Ba2Au (P-3m1), point defect Ni_Au, 1 in every 9 substituted
functional: HSE06
density of states N(E) averaged over approximately EF ± 0.4 eV: 0.706 states/eV per atom

Hf3P (I-4), (100) surface, 10.6 Å film
functional: r2SCAN+SOC
remark: doubtful: it includes the strain energy of another functional's geometry
surface formation energy: 2.12 J/m^2

BaPtGa (P213)
functional: PBEsol
cell length a: 6.811 Å

Mg14InGa (P4/mmm), Pb substituting for Ga, 1 in 4
functional: PBEsol
substitutional energy: -0.03 eV

orthorhombic silver indium diselenide(100), 3.7 Å slab
functional: r2SCAN+rVV10
surface formation energy: 0.40 J/m^2

Sc4AgZn2Al(10-10) (R-3m), 5.5 Å slab
functional: PET-MAD-S 1.6 (machine-learned potential)
surface formation energy: 1.49 J/m^2

ScZrBi, (001)-oriented slab, slab thickness of about 8 Å, indexed in the ordered cell, Sc atoms nearest the surface replaced with Hf
functional: HSE12s
density of states N(E) averaged over approximately EF ± 0.2 eV: 0.888 states/eV per atom

TiPdP, (001)-oriented slab, slab thickness of about 11 Å, indexed in the ordered cell, Ti atoms nearest the surface replaced with Hf
functional: PBEsol
mean distance to the closest neighbouring atom: 2.456 Å
out-of-plane distance between the outermost atoms: 9.746 Å
nearest-neighbour separation between a substitutional atom and the host film: 2.588 Å

ZrAuAl2, (001) film, about 13 Å thick (on the ordered crystal's own axes)
functional: r2SCAN
density of states N(E) averaged over approximately EF ± 0.2 eV: 0.636 states/eV per atom

MgIn4Ga4(001) (I4/mmm), 9.4 Å slab
functional: r2SCAN
remark: doubtful: it includes the strain energy of another functional's geometry
surface formation energy: 0.36 J/m^2

RbLi2F3 (I4/mmm), (100) surface, 7.7 Å film
functional: HSE06
computed minimum direct band gap: 7.585 eV

PbGeTeO6(11-20) (P312), 5.1 Å slab
functional: HSE06
surface formation energy: 0.69 J/m^2